Ti3Mo3Al2 (R32) by HSE06 → density of states within about 0.2 eV of the Fermi level 0.667 states/eV per atom
Fe3Ni (#166) by PBEsol+SOC → density of states within about 0.2 eV of the Fermi level 0.900 states/eV per atom, largest spin moment on one atom 2.544 μB, largest orbital moment on one atom, in size 0.056 μB
D019 Ti3Sn (P63/mmc), (10-10) surface, 15.2 Å film by r2SCAN+SOC → density of states within about 0.2 eV of the Fermi level 1.215 states/eV per atom
(001)-oriented Sr4Au2N surface (#139), 15.7 Å film by r2SCAN (remark: doubtful) → density of states within about 0.2 eV of the Fermi level 0.508 states/eV per atom
CoCuSn2 (P-3m1), (10-10) surface, 13.8 Å film by r2SCAN → density of states within about 0.2 eV of the Fermi level 0.632 states/eV per atom
Ag3Al (C2/c), (001) surface, 11.7 Å film by r2SCAN → density of states within about 0.2 eV of the Fermi level 0.287 states/eV per atom
(11-20)-oriented Co4PtNi2 surface (#160), 5.1 Å film by EV93 → density of states within about 0.2 eV of the Fermi level 1.179 states/eV per atom, spin polarisation near the Fermi level -70.61 %, largest spin moment on one atom 1.994 μB
(100)-oriented Ti3Zr2C2N3 surface (#12), 17.9 Å film by r2SCAN → density of states within about 0.2 eV of the Fermi level 0.349 states/eV per atom
CrIr4, (110) slab, about 8 Å thick ({210} on the underlying cubic axes) by SCAN+rVV10 → density of states within about 0.2 eV of the Fermi level 1.121 states/eV per atom, spin polarisation near the Fermi level 14.72 %, largest spin moment on one atom 2.326 μB
In8Sn (I4/mmm), (001) surface, 10.0 Å film by r2SCAN (remark: doubtful) → density of states within about 0.2 eV of the Fermi level 0.399 states/eV per atom
(11-20)-oriented HfZrN surface (#156), 11.3 Å film by PBEsol → density of states within about 0.2 eV of the Fermi level 0.761 states/eV per atom
(11-20)-oriented AgCuAl3 surface (#164), 8.4 Å film by PBEsol → density of states within about 0.2 eV of the Fermi level 0.339 states/eV per atom
(11-20)-oriented YbHgSn surface (#186), 7.2 Å film by r2SCAN → density of states within about 0.2 eV of the Fermi level 0.297 states/eV per atom
(010)-oriented triiron boride surface (#62), 13.0 Å film by HSE06 → density of states within about 0.2 eV of the Fermi level 0.237 states/eV per atom, spin polarisation near the Fermi level -23.30 %, largest spin moment on one atom 2.982 μB
Hf3C2N (P-3m1), (10-10) surface, 11.2 Å film by vdW-DF-cx → density of states within about 0.2 eV of the Fermi level 0.366 states/eV per atom
(11-20)-oriented Sc4Pt2CuZn surface (#166), 11.5 Å film by r2SCAN+SOC → density of states within about 0.2 eV of the Fermi level 0.665 states/eV per atom
Ge3Se4 (C2/m), (110) surface, 10.7 Å film by PBEsol → density of states within about 0.2 eV of the Fermi level 0.227 states/eV per atom
(111)-oriented NiCd3 surface (#221), 9.5 Å film by r2SCAN (remark: doubtful) → density of states within about 0.2 eV of the Fermi level 0.594 states/eV per atom
(11-20)-oriented Ba2Rh2Zn surface (#166), 6.7 Å film by GAM → density of states within about 0.2 eV of the Fermi level 0.750 states/eV per atom
(10-10)-oriented YNiSn surface (#189), 6.2 Å film by optPBE-vdW → density of states within about 0.2 eV of the Fermi level 0.838 states/eV per atom
(110)-oriented L21 MnFe2Ge surface, 7.9 Å film by r2SCAN → density of states within about 0.2 eV of the Fermi level 0.781 states/eV per atom, spin polarisation near the Fermi level -26.49 %, largest spin moment on one atom 3.405 μB
Sc2CoSi2 (C2/m), (010) surface, 7.8 Å film by r2SCAN → density of states within about 0.2 eV of the Fermi level 0.802 states/eV per atom
Sr3In4Ge2 (#12) by r2SCAN+SOC → density of states within about 0.2 eV of the Fermi level 0.203 states/eV per atom
(010)-oriented TaWSi surface (#46), 6.0 Å film by PBEsol → density of states within about 0.2 eV of the Fermi level 0.918 states/eV per atom
Mg3PdCu (Cmcm), (100) surface, 8.9 Å film by PBEsol → density of states within about 0.2 eV of the Fermi level 0.431 states/eV per atom
Lu2Ni2In (P4/mbm), (100) surface, 7.2 Å film by optPBE-vdW (remark: doubtful) → density of states within about 0.2 eV of the Fermi level 0.762 states/eV per atom
FePd3Cu (#63) by GAM → density of states within about 0.2 eV of the Fermi level 0.528 states/eV per atom, spin polarisation near the Fermi level -52.26 %, largest spin moment on one atom 3.348 μB
Cu5Zn6 (Immm), (010) surface, 9.4 Å film by r2SCAN (remark: doubtful) → density of states within about 0.2 eV of the Fermi level 0.288 states/eV per atom
(100)-oriented RuNiGeSi surface (#4), 9.3 Å film by r2SCAN → density of states within about 0.2 eV of the Fermi level 0.535 states/eV per atom
(100)-oriented Ti4NbN4 surface (#87), 13.3 Å film by r2SCAN → density of states within about 0.2 eV of the Fermi level 0.486 states/eV per atom
(100)-oriented Nb2Cu surface (#140), 12.5 Å film by r2SCAN+SOC → density of states within about 0.2 eV of the Fermi level 1.001 states/eV per atom
LaIrRhSb2 (P4/nmm), (100) surface, 6.8 Å film by r2SCAN → density of states within about 0.2 eV of the Fermi level 0.727 states/eV per atom